Computed values

trigonal NbSi$_{5}$C$_{6}$ (space group P3m1); PET-OMAD-S (machine-learned potential) (remark: without LO-TO splitting); highest-frequency Γ mode without LO–TO splitting 862 cm^-1
Mg3ZnSi2O8 (space group Cm), +3% uniaxial strain along [001]; HSE06 (remark: without LO-TO splitting); highest-frequency Γ mode without LO–TO splitting 855 cm^-1
monoclinic CdBaLi$_{2}$Sb$_{2}$ (space group C2/m); PBEsol (remark: without LO-TO splitting); highest-frequency Γ mode without LO–TO splitting 339 cm^-1
monoclinic HfGaInZnN$_{4}$ (space group Pm); HSE06 (remark: without LO-TO splitting); highest-frequency Γ mode without LO–TO splitting 736 cm^-1